crystal  theory  Hf-N bond length within the adsorbate [Å]  N-H bond length within the adsorbate [Å]
Hf(HF)(NH)F3 on Hf/N-terminated HfN(100)  rev-vdW-DF2  1.94  1.02